r²SCAN with HSE06 band edges predicts that substitutional S on the O site in tetragonal GeO$_2$ has a most positive thermodynamically stable charge state of 2 e and a minimum stable charge q$_{min}$ of 0.00 e.

DD-RSH-CAM gives a C interstitial defect in B-Nb$_2$O$_5$ [C2/c] (remark: a further charge may be stable; a lower state may be missing; this method missed its lab check) a most positive thermodynamically stable charge state of 4 e and a minimum stable charge q$_{min}$ of 0.00 e.

HSE06 hybrid DFT predicts that H on O's site in tetragonal PbTiO3 [P4mm] (on the 1b site with 1 Ti neighbours at a mean 1.76 Å) (remark: a further charge may be stable; this method missed its lab check) has a most positive thermodynamically stable charge state of 1 e and a minimum stable charge q$_{min}$ of 0.00 e.

r²SCAN+rVV10 with HSE06 band edges predicts that a C interstitial defect in ordered InAs$_{0.25}$P$_{0.75}$ [P$\bar{4}$3m] (an ordered alloy) (remark: a charge may not be stable; a lower state may be missing) has a most positive thermodynamically stable charge state of 2 e.

r²SCAN with HSE06 band edges gives substitutional Co on the C site in zincblende SiC (remark: a further charge may be stable; this method missed its lab check) a most positive thermodynamically stable charge state of 2 e and a minimum stable charge q$_{min}$ of 0.00 e.

r²SCAN+rVV10 with HSE06 band edges predicts that substitutional Ta on the Mo site in hexagonal MoTe$_2$ (remark: this method missed its lab check) has a most positive thermodynamically stable charge state of 0.00 e and a minimum stable charge q$_{min}$ of -1 e.

r²SCAN with HSE06 band edges predicts that P on Li's site in ferroelectric LiTaO3 [R3c] (remark: a further charge may be stable) has a most positive thermodynamically stable charge state of 4 e and a minimum stable charge q$_{min}$ of 2 e.

DD-RSH-CAM predicts that substitutional W on the Zr site in TiZrPb$_2$O$_6$ [R3m] (remark: a further charge may be stable) has a most positive thermodynamically stable charge state of 2 e and a minimum stable charge q$_{min}$ of 0.00 e.

HSE06 hybrid DFT predicts that Na on Al's site in zinc-blende AlAs [F-43m] has a most positive thermodynamically stable charge state of 1 e and a minimum stable charge q$_{min}$ of -2 e.

DD-RSH-CAM gives a Ta interstitial defect in wurtzite GaN [P6$_3$mc] (remark: a lower state may be missing; a further charge may be stable; this method missed its lab check) a most positive thermodynamically stable charge state of 5 e and a minimum stable charge q$_{min}$ of 0.00 e.

r²SCAN with HSE06 band edges gives As on B's site in zinc-blende BP [F-43m] (remark: a further charge may be stable) a most positive thermodynamically stable charge state of 2 e and a minimum stable charge q$_{min}$ of 0.00 e.

r²SCAN+rVV10 with HSE06 band edges predicts that substitutional Pb on the B site in h-BN (remark: this method missed its lab check) has a most positive thermodynamically stable charge state of 1 e and a minimum stable charge q$_{min}$ of -1 e.

r²SCAN with HSE06 band edges gives substitutional Ge on the Ga site in zincblende GaAs (remark: this method missed its lab check) a most positive thermodynamically stable charge state of 1 e and a minimum stable charge q$_{min}$ of 0.00 e.

DD-RSH-CAM predicts that an As interstitial defect in 1T-HfS$_2$ [P$\bar{3}$m1] (remark: a lower state may be missing; the guest may have taken a host atom's site; a further charge may be stable; this method missed its lab check) has a most positive thermodynamically stable charge state of 3 e.

r²SCAN with HSE06 band edges gives interstitial Pt in Si2ON2 [Cmc21] (remark: a lower state may be missing; a further charge may be stable) a most positive thermodynamically stable charge state of 2 e.

DD-RSH-CAM gives substitutional B on the Zn site in cubic ZnSe (remark: a charge may not be stable; a further charge may be stable; this method missed its lab check) a most positive thermodynamically stable charge state of 1 e and a minimum stable charge q$_{min}$ of -1 e.